DFT results

crystal	symmetry	system	functional	remark	result
Si vacancy with added H near the interface of SiO2 on Si0.75Ge0.25(001) strained to Si	-	in the Si0.75Ge0.25, 0.9 Å away from interface 1	HISS	one site in one model; the defect moves or rebonds away from this site; includes a wider rearrangement of the stack; the passivant doesn't stay bonded at the defect; not checked against measurements	binding energy of H relative to a free H atom (positive if bound), charge state 0 before and after binding 3.27 eV; binding energy of H relative to a free H atom (positive if bound), charge state -1 before and after binding 3.12 eV; binding energy of H in the p-type limit (E_F at the Si0.75Ge0.25 VBM, free-atom reference, positive if bound) 3.31 eV; H binding energy relative to the gas-phase atom (positive when bound, E_F midway between the VBM and CBM of Si0.75Ge0.25) 3.27 eV; H binding energy E_b (free-atom reference, positive if bound, E_F at the Si0.75Ge0.25 CBM) 3.12 eV
wurtzite AlN	P6_3mc	defect pair of S substituting for N and Hf substituting for Al (S_N–Hf_Al), charge 0, spin 1, about C3v symmetry, nucleus: Al with 3 N at 1.85 to 1.87 Å and 1 S at 2.19 Å, 3.76 Å from the atom with the most spin, mean of 3 alike	HSE06	-	quadrupole coupling constant C_Q(²⁷Al) 9.16 MHz; η 0.27; spin density integrated over the atom's Voronoi cell 0.033 electrons; spin-up minus spin-down s occupation in the atom's PAW sphere 0.005 electrons; integrated p spin density inside the atomic PAW sphere 0.010 electrons; integrated d spin density inside the atomic PAW sphere 0.002 electrons
first intermediate in the aqueous cleavage of the Si-B bond of SiF3-BH3⁻ (a cluster model of boron-doped silicon) by F⁻	-	3 further explicit waters, etchant at 1 mol/L, associative path; at this point: adduct	ωB97M-V/SMD//B3LYP-D4	continuum solvation is poor at so high a charge	Wiberg bond index of the Si–B bond to the leaving group 0.95; intrinsic atomic orbital (IAO) charge on the Si center 1.70 e; leaving B atom charge (IAO) -0.85 e; Wiberg bond index of the newly formed Si–O bond 0.61
gaseous Cr(CO)4(PF3)	-	name: tetracarbonyl(trifluorophosphine)chromium	ωB97M-V//ωB97X-D3(BJ)	-	Cr 3d character of the vertically ionized orbital 73 %; O 2p character of the vertically ionized orbital 15 %; C 2p character of the vertically ionized orbital 9 %; rms radius of the hole orbital for vertical ionization 1.6 Å
clean (10-10) surface of GaN	-	F atom (bonded to N of the surface) of reacted SF6 (split into F3S (on N), F (on N) and 2 × F (on Ga)), adsorbate coverage of 1.01 per nm²	r2SCAN+rVV10	other products may be lower	fluorine–nitrogen bond distance to the surface 1.47 Å; vertical position with respect to the top non-H surface atom prior to adsorption 1.2 Å
diamond cubic Si	Fd-3m	Ge on Si's site next to interstitial Cu, charge 0, spin 1/2, about C2v symmetry	r2SCAN on HSE06 geometries	probably depends on the cell's size	total spin population on the Cu atoms 0.10 electrons; total spin population on the Ge atoms 0.01 electrons; total spin population on the Si atoms 0.89 electrons
Al2O3 (amorphous) contacted on both sides by TaN(001)	-	model's 25 Ta atoms bonded to six N in the electrode in a stack	PBEsol on r2SCAN geometries	atoms' shifts narrowly missed their lab check; one small model of the interface; the stack has a lower, rebuilt form	average Ta 4f core-level shift in the initial-state approximation, relative to the mean binding energy inside the electrode -0.08 eV; lowest initial-state Ta 4f chemical shift referenced to the mean peak position inside the electrode -0.48 eV; upper end of the range of initial-state Ta 4f XPS shifts relative to the mean line within the electrode 0.33 eV
amorphous In-Ga oxide (In:Ga = 2:1)	-	O atom (bonded to 3 In and 1 Ga; to 2 In and 1 Ga without the defect; 3.01 Å from the defect) at interstitial H (charge +1; as a hydroxyl; nearest metals Ga at 2.5 Å, In at 2.7 Å, In at 2.8 Å, Ga at 3.1 Å and In at 3.1 Å)	r²SCAN	not checked against measurements; a learned potential made the glass; includes a lasting rearrangement of the glass; without the cell's charged background, about 0.2 eV higher per unit of positive charge; with the core hole its sign may differ	initial-state contribution to the O 1s binding energy shift from the average over O atoms in the defect-free film 0.20 eV; initial-state O 1s core-level binding energy shift relative to the same atom in the defect-free structure 0.16 eV
amorphous 3:2:1 indium-gallium-zinc oxide	-	In atom (bonded to 5 O; to 6 O without the defect; 2.24 Å from the defect) at an O vacancy (charge +2; the missing O was bonded to 4 In; nearest metals In at 2.2 Å, In at 2.4 Å, In at 2.5 Å, In at 2.5 Å and In at 3.0 Å)	r²SCAN	such values missed their lab check, which had only other elements; a learned potential made the glass	¹¹⁵In quadrupolar coupling constant C_Q 257 MHz; quadrupole asymmetry parameter η 0.61
wurtzite ZnO	P6_3mc	interstitial C atom (C_i), q = +1, spin S = 1/2	PBEsol	from a small supercell, whose images affect the defect strongly	d_NN(C–O) 1.22 Å; nearest-neighbor C–Zn distance (2 Zn atoms) 2.01 Å
amorphous ternary oxide containing gallium and zinc in a mole ratio of 2 to 1	-	O atom (bonded to 2 Ga and 1 Zn at 1.87 to 2.02 Å) (the higher in coupling of 2 such), quenched structure 8, no defects	HSE06 on r2SCAN geometries	such values missed their lab check; a learned potential made the glass	¹⁷O quadrupole coupling constant (C_Q) 6.40 MHz
a Si vacancy near the interface of SiO2 on Si(001) (model 3)	-	2.1 Å into the Si from interface 1, at a site bonded to 4 Si	HSE06	one site in one model; the defect moves or rebonds away from this site; includes a wider rearrangement of the stack; its rebonding leaves an atom further out short of a bond; this method missed its lab check	thermodynamic charge-state transition energy (0/-1) measured from the valence band top of amorphous SiO2 4.16 eV; trap level (0/-1) below E_C of a-SiO2 3.32 eV
pristine Cu(111)	-	Al atom (bonded to O and 2 C, and to 2 Cu of the surface) of intact adsorbed AlMe2(OiPr), adsorbate coverage of 0.67 per nm²	PBEsol ΔSCF on r2SCAN+rVV10 geometries	not checked against measurements	core-level Al 2p3/2 binding-energy shift (relative to Al bonded to O and 2 C in gaseous AlMe2(OiPr), after adding the adsorbate-free surface's work function) -2.17 eV
V_O–H complex near the a-SiO2/a-InGaZnO4 interface, model 2	-	1.2 angstroms inside the InGaZnO4 (amorphous) from interface 1	HSE06	one site in one model; the defect moves or rebonds away from this site; a lower state of another sort isn't counted; an unsure charge correction; a lower structure may be missing; the passivant doesn't stay bonded at the defect; its depth differs with its charge; not checked against measurements	ΔE_pass relative to H2 molecules, E_F at mid-gap of a-InGaZnO4 (negative = exothermic) -1.57 eV
dissociation of adsorbed NH into adsorbed H and N on Si/Ti-terminated Ti5Si3(0001)	-	-	rev-vdW-DF2	not checked against measurements; the program warned about an electronic state; an adsorbed atom has sunk below the surface	energy of reaction with all species adsorbed separately -2.80 eV
gaseous MoF5(SMe)	-	name: pentafluoro(methanethiolato)molybdenum	ωB97M-V//ωB97X-D3(BJ)	the ion is at best metastable	E(cation, optimized) − E(cation, neutral geometry) -0.95 eV